Calculated properties

bilayer of a-La2O3 on top of a-HfO2, model's only O atom bonded to four Hf and one La in the amorphous HfO2 in a stack by PBEsol on HSE06 geometries (remark: atoms' shifts narrowly missed their lab check; one small model of the interface; includes this model's interface dipole) -> O 1s ΔBE (initial state) vs. the a-La2O3 interior average 1.46 eV
Al vacancy on Al-terminated L12 Al3Sc(110), ideal cut, lowest-energy termination by RPBE (remark: not checked against measurements) -> effective formation energy for the stoichiometric composition of the bulk at 300 °C, relative to that bulk 0.31 eV
Mo vacancy on Mo/Si-terminated A15 Mo3Si(211), ideal cut, lowest-energy termination by PBEsol + transition-state theory with r²SCAN vibrations (remark: the same calculation in r2SCAN missed its lab check on pure metals' adatoms; a lower path may exist; this ideal face wouldn't be stable in equilibrium) -> log10 of the defect diffusion coefficient along [01-1] in cm²/s at 300 °C -27.6, log10 of the surface-layer thickness–diffusivity product for mass transport (δD, cm^3 s^-1), 100 °C, along [01-1], at exact stoichiometry -57.2, log10 of the surface-layer thickness–diffusivity product for mass transport (δD, cm^3 s^-1), 300 °C, along [01-1], at exact stoichiometry -40.4, log10 of the surface-layer thickness–diffusivity product for mass transport (δD, cm^3 s^-1), 400 °C, along [01-1], at exact stoichiometry -35.7
4H-SiC in No. 186, Va_{C}–Mg_{Si}, on the hexagonal site of Si and the quasi-cubic site of C, net spin 1 μB at charge +1 and 0 μB at charge 0 by HISS (remark: this method missed its lab check) -> (+1/0) thermodynamic transition level above the valence band edge 0.60 eV, (+1/0) thermodynamic transition level below the conduction band edge 3.08 eV